hexagonal Bi2Ge2Te5 by vdW-DF3-opt2 -> magnetic moment per atom 0.00 μ_B/atom
Li3YMn2Zr2N6 (#7) by r2SCAN -> magnetic moment per atom 0.00 μ_B/atom
Fr2KSb (#194) by r²SCAN+rVV10 -> magnetic moment per atom 0.00 μ_B/atom
Zn2S3 (P-6m2) by r²SCAN+rVV10 -> magnetic moment per atom 0.00 μ_B/atom
TiReO4 (#65) by r2SCAN -> magnetic moment per atom 0.00 μ_B/atom
CoMn2O5 (#4) by r²SCAN+U -> magnetic moment per atom 0.38 μ_B/atom
MgAl2TiO6 (#164) by r2SCAN -> magnetic moment per atom 0.00 μ_B/atom
MnRh2S4 (#227) by r²SCAN+rVV10 -> magnetic moment per atom 0.00 μ_B/atom